Calculated properties

We ran r2SCAN on Ag$_3$SiO$_4$ (P-43n) and found that its shear modulus is 22 GPa and its elastic modulus (E) is 63 GPa.

We ran r²SCAN+rVV10 on AlGeTe (P3m1) and found that its shear modulus is 21 GPa and its elastic modulus (E) is 51 GPa.

We ran r²SCAN+rVV10 on monoclinic Cs4ZnSe3 (#11) and found that its shear modulus is 6 GPa and its elastic modulus (E) is 17 GPa.

We ran r2SCAN on TaLiB$_3$ (R-3m) and found that its shear modulus is 64 GPa and its elastic modulus (E) is 154 GPa.